Simulation summary

formula; space group; case; measured; theory; remark; result
monoclinic HfO2; P21/c, monoclinic; -2.4% uniaxial deformation along [100]; unstrained HfO2 (monoclinic, P21/c): band gap 6.0 eV (approximate); HSE06; -; computed band gap 5.74 eV
GaAl2BN4; I-42m, tetragonal; at 3 GPa; -; r2SCAN; without LO-TO splitting; highest zone-center phonon 821 cm⁻¹
Zr8Fe3Ge; P422; -; -; LDA; doubtful: it includes the strain energy of another functional's geometry; formation energy -0.25 eV per atom
LiSrAs; P4/nmm, tetragonal; -; -; PBEsol; -; lowest optical phonon at the zone centre (negative if imaginary) 90.94 cm⁻¹
ZnTiO3; P-1, triclinic; (001) in-plane biaxial strain of +2%, no out-of-plane cell relaxation; -; rigid-ion Morse (force field); -; "energy relative to the unstrained cell 7.117 meV/atom; mean in-plane stress, positive in tension 3.874 GPa"
Ba2HgSOBr2; Cm, monoclinic; -; -; HISS+SOC; -; "hole mass (harmonic mean over directions) 2.200 m_e; shear modulus (Hill average) 11.99 GPa; Young's modulus (Hill average) 31.13 GPa; highest zone-centre vibration of the computed cell 573.6 cm⁻¹; Poisson's ratio (Hill average) 0.298; longitudinal speed of sound in a polycrystal 2.828 km/s"
ordered Cd0.25Zn0.75O; P-4m2, tetragonal; +1% uniaxial deformation along [001]; -; HSE06; without LO-TO splitting; highest zone-center phonon 551 cm⁻¹
Sr4Cu2N; I4/mmm, tetragonal; -; -; PET-OMat-S (machine-learned potential); -; formation energy -0.16 eV per atom
Cs2CaS2O8; R-3m, rhombohedral; -; -; MACE-MPA-0 (machine-learned potential); -; "shear modulus (Hill average) 8.37 GPa; Young's modulus (Hill average) 23.17 GPa; elastic constant C11 53.55 GPa; elastic constant C12 37.41 GPa; elastic constant C13 19.01 GPa; elastic constant C33 47.36 GPa"
ordered Cs2CdSn0.5Si0.5; Amm2, orthorhombic; in the unit cell of Cs4Zn2SnSi; -; LC-ωPBE+SOC; without LO-TO splitting; highest zone-center phonon 336 cm⁻¹
TiTaZn2; P4/mmm, tetragonal; -; -; HISS; -; "density of states within about 0.2 eV of the Fermi level 0.348 states/eV per atom; spin polarisation near the Fermi level -0.77 %; largest spin moment on one atom 0.992 μB"
CsAlSe2; C2/c, monoclinic; -; -; r2SCAN+D3(BJ)-ATM; -; hole mass (harmonic mean over directions) 1.517 m_e